DFT results

## TlSbO₃ in P6₃22
a photodiode's simulation (drift-diffusion, with HSE06's gap and AMSET on r2SCAN's bands) results
photodetector bandwidth: 2.42 GHz
η × f_3dB: 2.42 GHz
saturation photocurrent per unit area: 255.4 A/cm²
quantum efficiency η at λ = 266 nm: 100 %